DFT results

Within PET-OMAD-S (machine-learned potential), Y5Sc3As8 [R-3m] is found to have a bulk modulus K of 79 GPa.
Within DFT-PBEsol, neutral Vac(Ag) in Ta2AgAl3 [P63/mmc] (supercell size: 36 atoms) is found to have a DOS within ~0.4 eV of E_F of 0.319 states/eV per atom.